{"formula": "Mn₂S₈TiV", "sg": "P1̄", "xc": "HSE06", "electronic density of states near the Fermi level (within about 0.4 eV) [states/eV per atom]": 0.090, "electron spin polarization in an energy window around E_F [%]": 83.58, "highest spin moment of any atom [Bohr magnetons]": 3.407}
{"formula": "Cu₂La₂O₅", "sg": "Pbam", "case": "Y_{La}, substituted fraction x = 1/8", "xc": "vdW-DF3-opt2", "electronic density of states near the Fermi level (within about 0.4 eV) [states/eV per atom]": 0.247}